{"formula": "Sn2AsBr", "sg": "Amm2, no. 38", "case": "external pressure of 2 GPa", "xc": "PBE", "theoretical E_gap [eV]": 0.00}
{"formula": "P-AuBr", "xc": "PBE", "theoretical E_gap [eV]": 1.52}
{"formula": "Al2GaP2As", "sg": "P3m1", "case": "-3% biaxial strain in the (10-10) plane", "xc": "PBE0@PBE", "theoretical E_gap [eV]": 2.19}
{"formula": "Pb2BiNbO6", "sg": "Pmm2, no. 25", "xc": "PBE0@PBE", "theoretical E_gap [eV]": 3.02}
{"formula": "GeC3O8", "sg": "C2, no. 5", "case": "+4.5% biaxial strain in (001), no Poisson relaxation", "xc": "HSE06@PBE", "theoretical E_gap [eV]": 6.32}
{"formula": "W3Re", "sg": "Immm, no. 71", "case": "uniaxial strain ε = +1.6% along [010]", "xc": "SCAN", "theoretical E_gap [eV]": 0.00, "experiment": "unstrained W3Re (A15, Pm-3n): band gap 0 eV (a metal, no gap)"}
{"formula": "CoPt3Ni4Si8", "sg": "Pm, no. 6", "xc": "PBEsol", "theoretical E_gap [eV]": 0.00}
{"formula": "Pb2TiSnO6", "sg": "P4/mmm, no. 123", "xc": "B3LYP", "theoretical E_gap [eV]": 3.40}